monoclinic GaInS2 (C2/c, no. 15) / HSE06 / computed band gap 0.88 eV
Y2Si (I4/mcm) / r2SCAN+rVV10+SOC / cell volume per atom 25.5 Å³ per atom
hexagonal YHI2 (P63/mmc, no. 194) / HSE12s / computed Eg^dir 3.921 eV
rhombohedral HgCd2Mg2Te5 (R3m, no. 160), -2.4% (0001) biaxial strain / TASK / computed band gap 1.43 eV
Na3Ag3Sb2 (R-3m), +2% uniaxial strain along [0001] / LDA / strain-induced change in total energy 1.249 meV atom⁻¹ / uniaxial tensile stress (negative in compression) 0.882 GPa
cubic MgPd2Zr (Fm-3m, no. 225) / revTPSS / formation energy -0.65 eV per atom
monoclinic Co3Ag3Se5S (Cm, no. 8) / PBEsol / largest normal-mode wavenumber at the simulation cell's Brillouin-zone center 344.3 cm⁻¹
tetragonal GaMn3, under uniaxial strain of +2% in the [001] direction, other dimensions fixed / PBEsol / net spin moment 0.42 μB per atom; vs measured: unstrained GaMn3 (tetragonal D0_22, I4/mmm): saturation moment per atom = 0.25 μB (approximate value)
tetragonal GaMnGe (P4/nmm, no. 129), under uniaxial strain of -1.6% in the [100] direction / PBEsol / cell volume per atom 14.4 Å³ per atom
rhombohedral YBaB2O6 (R-3, no. 148) / HSE06 / cell volume per atom 14.4 Å³ per atom
AlBN2 (R3m), at 6 GPa / r²SCAN / a-axis lattice constant 2.825 Å / c lattice constant 27.73 Å / ρ 3.421 g cm⁻³ / ⟨dNN⟩ 1.643 Å / shortest N–neighbor distance in the first coordination shell 1.512 Å / largest N–ligand distance in the first coordination shell 1.862 Å
monoclinic Sc2Cu2SO3 (Cm, no. 8) / HSE06 (remark: doubtful: it includes the strain energy of another functional's geometry) / formation energy -2.20 eV per atom
tetragonal MnSrAs (P4/nmm, no. 129) / BEEF-vdW (remark: not the ground state) / net spin moment 0.67 μB per atom
anatase TiO2 (I41/amd, no. 141), -2% (100) biaxial strain / r²SCAN / c lattice constant 9.399 Å / ρ 3.954 g cm⁻³ / ⟨dNN⟩ 1.914 Å / shortest Ti–neighbor distance in the first coordination shell 1.900 Å / largest Ti–ligand distance in the first coordination shell 2.006 Å / perpendicular strain ε⊥ along the (100) normal 1.601 %; vs measured: unstrained TiO2 (anatase, I41/amd): a = 3.785, c = 9.514 Å, density = 3.894 g/cm³ (298 K)
La2GaSn2Ge (P-6m2) / HSE06 / DOS within ~0.2 eV of EF 0.419 states/eV per atom
rhombohedral Al5N2PAs2 (R3m, no. 160), pressure: 2 GPa / r²SCAN / a-axis lattice constant 3.589 Å / c lattice constant 44.75 Å / ρ 3.429 g cm⁻³ / ⟨dNN⟩ 2.113 Å / shortest Al–neighbor distance in the first coordination shell 1.868 Å / largest Al–ligand distance in the first coordination shell 2.402 Å